First-principles data

With PET-OMAD-S (machine-learned potential), we obtain for MgZn3Se4 [Pm] a total energy minus that of the Cm configuration in which 42% of pairs are unlike of -1.015 meV/atom.
With PET-MAD-S 1.6 (machine-learned potential), we obtain for trigonal Si3GeC4 [P3m1, trigonal] a total energy minus that of the Cm configuration in which 42% of pairs are unlike of 4.045 meV/atom.
With HSE06, we obtain for monoclinic Be2ZnCd2SSe4 [Cm, monoclinic] (Cm order with 67% unlike pairs) a total energy minus that of the Cm configuration in which 42% of pairs are unlike of -5.467 meV/atom.
With HSE06, we obtain for Ga2AlB2As5 [Cm] (remark: doubtful: it includes the strain energy of another functional's geometry) a total energy minus that of the Cm configuration in which 42% of pairs are unlike of -4.918 meV/atom.
Calculations on triclinic HgIn2PbI3Cl [P1, triclinic] (P1 order with 40% unlike pairs) with WC (remark: doubtful: it includes the strain energy of another functional's geometry) yield a total energy minus that of the Cm configuration in which 42% of pairs are unlike of 10.93 meV/atom.